{"compound": "rhombohedral Al3 Be1 Zr2", "space_group": "#166", "method": "r2SCAN", "mass per unit volume [g cm⁻³]": 4.55, "decomposition energy (negative if stable) [meV/atom]": 9, "atomization energy per atom [eV/atom]": 4.84, "density of states at the Fermi level [per eV per atom]": 0.38}
{"compound": "TeO2", "space_group": "P21/c", "experiment": "TeO2 (P41212): density = 5.89 g/cm³ (288 to 298 K), cohesive energy = 3.57 eV per atom (heats of formation)", "method": "r2SCAN+rVV10", "mass per unit volume [g cm⁻³]": 5.93, "decomposition energy (negative if stable) [meV/atom]": 29, "atomization energy per atom [eV/atom]": 3.83}
{"compound": "monoclinic Nd1 S6 Tm3", "space_group": "#11", "method": "r2SCAN", "mass per unit volume [g cm⁻³]": 6.12, "decomposition energy (negative if stable) [meV/atom]": -9}
{"compound": "brucite-type zinc(II) hydroxide", "experiment": "density = 4 g/cm³ (CdI2 type (C6), high-pressure form, powder, synthesised above 120 kbar at 400 C)", "method": "r2SCAN+rVV10", "mass per unit volume [g cm⁻³]": 4.18, "decomposition energy (negative if stable) [meV/atom]": 16, "atomization energy per atom [eV/atom]": 3.70}
{"compound": "Er3Pt4", "space_group": "R-3", "method": "r2SCAN", "mass per unit volume [g cm⁻³]": 15.41, "decomposition energy (negative if stable) [meV/atom]": -10, "density of states at the Fermi level [per eV per atom]": 0.33}
{"compound": "orthorhombic N31 Ti24", "space_group": "#65", "method": "r2SCAN", "mass per unit volume [g cm⁻³]": 4.50, "decomposition energy (negative if stable) [meV/atom]": 58, "atomization energy per atom [eV/atom]": 6.42, "density of states at the Fermi level [per eV per atom]": 0.24}
{"compound": "orthorhombic Al1 Ga1 S3", "space_group": "#62", "method": "r2SCAN+rVV10", "mass per unit volume [g cm⁻³]": 3.12, "decomposition energy (negative if stable) [meV/atom]": -3, "atomization energy per atom [eV/atom]": 4.24}
{"compound": "LiFe2InGa2O8", "space_group": "P2/m", "method": "r2SCAN+U", "mass per unit volume [g cm⁻³]": 5.21}
{"compound": "cubic Rh1 Sb1 Zn1", "space_group": "#216", "method": "r2SCAN", "mass per unit volume [g cm⁻³]": 8.59, "decomposition energy (negative if stable) [meV/atom]": 108, "atomization energy per atom [eV/atom]": 3.51, "density of states at the Fermi level [per eV per atom]": 0.49}
{"compound": "CaTh(PO4)2", "space_group": "P21", "experiment": "density = 5.26 g/cm³ (brabantite, calculated from X-ray cell, unheated)", "method": "r2SCAN", "mass per unit volume [g cm⁻³]": 5.28, "decomposition energy (negative if stable) [meV/atom]": 17, "atomization energy per atom [eV/atom]": 6.33}
{"compound": "rhombohedral Ge1 S3 Sc1", "space_group": "#148", "method": "r2SCAN", "mass per unit volume [g cm⁻³]": 3.13, "decomposition energy (negative if stable) [meV/atom]": 53, "atomization energy per atom [eV/atom]": 4.58}
{"compound": "ScBr2", "space_group": "P63/mmc", "method": "r2SCAN+D4", "mass per unit volume [g cm⁻³]": 4.29, "decomposition energy (negative if stable) [meV/atom]": -5}
{"compound": "tetragonal Cd2 F6 Se1 Si1", "space_group": "#122", "method": "r2SCAN", "mass per unit volume [g cm⁻³]": 4.82, "decomposition energy (negative if stable) [meV/atom]": 24, "atomization energy per atom [eV/atom]": 4.03}
{"compound": "hexagonal Cs1 N36 Si18 Ta3 W6", "space_group": "#187", "method": "r2SCAN", "mass per unit volume [g cm⁻³]": 5.37, "decomposition energy (negative if stable) [meV/atom]": 12, "atomization energy per atom [eV/atom]": 6.29, "density of states at the Fermi level [per eV per atom]": 0.10}
{"compound": "tetragonal Al2 Ba1 C2", "space_group": "#139", "method": "r2SCAN", "mass per unit volume [g cm⁻³]": 4.59, "decomposition energy (negative if stable) [meV/atom]": 17, "atomization energy per atom [eV/atom]": 5.10}
{"compound": "cubic Ga1 Mg2 Rh1", "space_group": "#225", "method": "r2SCAN", "mass per unit volume [g cm⁻³]": 5.76, "decomposition energy (negative if stable) [meV/atom]": 174, "atomization energy per atom [eV/atom]": 3.25, "density of states at the Fermi level [per eV per atom]": 0.37}
{"compound": "Co4Pt23", "space_group": "P-31m", "method": "r2SCAN", "mass per unit volume [g cm⁻³]": 19.58, "decomposition energy (negative if stable) [meV/atom]": 27, "atomization energy per atom [eV/atom]": 5.61, "density of states at the Fermi level [per eV per atom]": 1.06}
{"compound": "trigonal Al1 Cl1 Se2 Te1 Ti1", "space_group": "#164", "method": "r2SCAN+D4", "mass per unit volume [g cm⁻³]": 4.21, "decomposition energy (negative if stable) [meV/atom]": 14, "density of states at the Fermi level [per eV per atom]": 0.15}
{"compound": "Zn3InAl5Se12", "space_group": "C2", "method": "r2SCAN+rVV10", "mass per unit volume [g cm⁻³]": 4.55, "decomposition energy (negative if stable) [meV/atom]": 24, "atomization energy per atom [eV/atom]": 3.71}
{"compound": "triclinic Fe4 Mn4 O16 Sc1 Y3", "space_group": "#1", "method": "r2SCAN", "mass per unit volume [g cm⁻³]": 4.85, "decomposition energy (negative if stable) [meV/atom]": 19, "atomization energy per atom [eV/atom]": 5.89}
{"compound": "orthorhombic TaSe2 (tantalum diselenide)", "space_group": "#40", "experiment": "TaSe2 (2H, P63/mmc): density = 8.66 g/cm³", "method": "r2SCAN+rVV10", "mass per unit volume [g cm⁻³]": 8.10, "decomposition energy (negative if stable) [meV/atom]": 12, "atomization energy per atom [eV/atom]": 5.51, "density of states at the Fermi level [per eV per atom]": 0.24}
{"compound": "rhombohedral N9 Pd8 Zr12", "space_group": "#148", "method": "r2SCAN", "mass per unit volume [g cm⁻³]": 8.48, "atomization energy per atom [eV/atom]": 6.34, "density of states at the Fermi level [per eV per atom]": 0.341}
{"compound": "trigonal Be2 Mg1 Se1 Te2", "space_group": "#156", "method": "r2SCAN+rVV10", "mass per unit volume [g cm⁻³]": 4.39, "decomposition energy (negative if stable) [meV/atom]": 38, "atomization energy per atom [eV/atom]": 3.66}
{"compound": "NaNb6Ge6Sb6", "space_group": "P4/nmm", "method": "r2SCAN", "mass per unit volume [g cm⁻³]": 7.63, "decomposition energy (negative if stable) [meV/atom]": 35, "atomization energy per atom [eV/atom]": 4.47, "density of states at the Fermi level [per eV per atom]": 0.32}